Mo-site Ni paired with a neighbouring S vacancy in free-standing ML 2H-MoS2 | HSE (remark: not checked against measurements) | binding energy Eb (neutral pair from neutral constituents, > 0 is attractive): 2.21 eV
Si(100)-2×1 with each dimer capped by one NH2 and one H and all NH2 aligned along one side of the row, etch step (*Si)2(*SiH)Si(NH2) + HCl(g) → (*Si)2SiCl(NH2) + *SiH2 (HCl breaking the Si-Si dimer bond), in-plane cell area of 1.18 nm² | rev-vdW-DF2//r²SCAN+rVV10 (remark: r2SCAN+rVV10 missed its lab check on barriers; a higher saddle may lie on the way; a proton is already shared or passed in the adsorbed state) | E_act (adsorbed reactants → TS): 1.43 eV
non-crystalline In–Ga–Zn oxide with [In]:[Ga]:[Zn] = 1:4:1, In atom (bonded to 6 O; 3.58 Å from the defect) at an O vacancy (charge 0; the missing O was bonded to 1 Ga and 2 Zn; nearest metals Zn at 1.5 Å, Ga at 1.7 Å, Zn at 1.9 Å, Ga at 3.2 Å and In at 3.6 Å) | HSE06 on r²SCAN geometries (remark: such values missed their lab check, which had only other elements; a learned potential made the glass; includes a lasting rearrangement of the glass) | C_Q(¹¹⁵In): -119 MHz
a Ge dangling bond (backed by three Ge) with added SH near the interface of HfO2 on Ge(001), 0.6 Å into the Ge from interface 2, the lower (001) face of Ge against HfO2 | HSE (remark: one site in one model; shallow levels aren't counted; a lower structure may be missing; the passivant also bonds to other atoms; includes a wider rearrangement of the stack; a nearby site is lower; a lower state of another sort isn't counted; its depth differs with its charge) | thermodynamically stable charge state across the entire band gap of Ge: 0.00 e